Computed values

bare (110) facet of RuO2, etch step NF3(g) → F (on 1 Ru) + NF2 (on 1 Ru) (NF3 breaking its N-F bond), 1.18 nm² slab cell
functional: r²SCAN+rVV10
remark: r2SCAN+rVV10's magnetism here may be an artefact
F-N separation at the saddle point (bond broken in the reaction): 1.61 Å
lower bound on the imaginary frequency of the transition state: 327 cm^-1